Q: What does HSE06+SOC give for valence-band holes in CuGaSTe [Cc]?
A: The maximum power factor per unit relaxation time (PF/τ) at 300 K is 9.1 ×10¹⁰ W/(m K² s), the maximum power factor per unit relaxation time (PF/τ) at 600 K is 31 ×10¹⁰ W/(m K² s) and the maximum power factor per unit relaxation time (PF/τ) at 900 K is 54 ×10¹⁰ W/(m K² s).

Q: What does r²SCAN+SOC give for valence-band holes in corundum-type Mg4Nb2O9?
A: The maximum power factor per unit relaxation time (PF/τ) at 300 K is 19 ×10¹⁰ W/(m K² s), the maximum power factor per unit relaxation time (PF/τ) at 600 K is 23 ×10¹⁰ W/(m K² s) and the maximum power factor per unit relaxation time (PF/τ) at 900 K is 22 ×10¹⁰ W/(m K² s).

Task: estimate the HSE06+SOC result for valence-band holes in C4O4Ru [Ibam].
Answer: maximum power factor per unit relaxation time (PF/τ) at 300 K 12 ×10¹⁰ W/(m K² s), maximum power factor per unit relaxation time (PF/τ) at 600 K 22 ×10¹⁰ W/(m K² s) and maximum power factor per unit relaxation time (PF/τ) at 900 K 29 ×10¹⁰ W/(m K² s)

Q: What does r²SCAN+SOC give for mobile electrons in lanthanum molybdenum oxide La2MoO6 [I-42m]?
A: The maximum power factor per unit relaxation time (PF/τ) at 300 K is 20 ×10¹⁰ W/(m K² s), the maximum power factor per unit relaxation time (PF/τ) at 600 K is 23 ×10¹⁰ W/(m K² s) and the maximum power factor per unit relaxation time (PF/τ) at 900 K is 22 ×10¹⁰ W/(m K² s).